Simulation summary

1. KCuTiN2 (#115): PET-MAD-S 1.6 (machine-learned potential) formation energy per atom -0.70 eV/atom
2. Ta2Si3C2Ge3 (#160): r²SCAN formation energy per atom 0.35 eV/atom
3. Ge2Ga2Te5 (#164): LDA formation energy per atom -0.14 eV/atom
4. MoReS2Se2 (#156): LDA (remark: doubtful: it includes the strain energy of another functional's geometry) formation energy per atom -0.60 eV/atom